DFT results

ZnCrO(PO4) (space group C2/c) | r2SCAN+U | E above hull 54 meV atom⁻¹ | density 4.22 g/cc
SrAg2SnS4 (space group I222) | r²SCAN | second-order elastic constant C11 100 GPa | second-order elastic constant C12 37.4 GPa | second-order elastic constant C13 32.4 GPa | second-order elastic constant C22 46.8 GPa | second-order elastic constant C23 29.1 GPa | second-order elastic constant C33 53.6 GPa
PdIrGe2 (space group Pmn2_1) | r²SCAN | Re εr at 633 nm wavelength 7.7 | imaginary part of the dielectric function at 633 nm 20
Cr4Ta2Ge3C3 (space group C2/c) | r²SCAN | theoretical energy band gap 0.0 eV
Ta2MnSe6 (space group C2/m) | r2SCAN+rVV10 | magnitude of CQ(Ta) 910 MHz | frequency of the uppermost Ta NQR line 176 MHz
ZnP4 (space group P2_1/c) | r2SCAN shifted to the HSE06 gap | theoretical absorption onset energy minus bandgap 0.51 eV | direct-transition absorption onset at α = 10 × 10⁴ cm⁻¹ 2.37 eV | α at 589 nm (direct transitions only) 7.2 per μm | ideal solar cell efficiency η (thickness L = 0.5 μm, direct absorption) 15.5 %
6H-ZnSe | r²SCAN | electron effective mass in the ab plane 0.14 m₀ | me*[001] 0.13 m₀ [experiment: ZnSe (zincblende, F-43m): electron mass = 0.14 m_e]
Sr12Zn6In (space group Im-3) | r²SCAN | number of electrons per f.u. not assigned to any atom 0.98
GaIrCl6 (space group C2) | r2SCAN+rVV10 | Vzz(Ga) 1.35 ×10²¹ V/m² | asymmetry parameter η of the Ga EFG tensor 0.07 | magnitude of CQ(Ga) 5.58 MHz | frequency of the uppermost Ga NQR line 2.79 MHz
Co2MgSbO6 (space group R3) | HSE06 | theoretical minimum direct energy gap 4.02 eV | theoretical band gap including spin-orbit coupling 3.93 eV
Tl12O5Se (space group C2/m) | r2SCAN+rVV10 | Vzz(Se) 1.08 ×10²¹ V/m² | asymmetry parameter η of the Se EFG tensor 0.09
Sn4TaTi (space group I4/mcm) | r²SCAN | ρλ along the worst axis 20.6 ×10⁻¹⁶ Ω m²